Calculated properties

cubic yttrium sesquioxide (space group Ia-3), Zn at the Y position, charge +1, spin 1, on the Y site with 6 O at a mean 2.28 Å, about C2 symmetry, nucleus: Zn with 4 O at 2.00 to 2.17 Å, part of the defect, 2.8 Å from the atom with the most spin
functional: PBEsol on HSE06 geometries
remark: a lower, rearranged state exists; the isotropic part lacks core polarization
⁶⁷Zn isotropic hyperfine interaction A_iso: -7.53 MHz
axial component (A∥ − A_iso)/2 of the ⁶⁷Zn hyperfine tensor: -0.51 MHz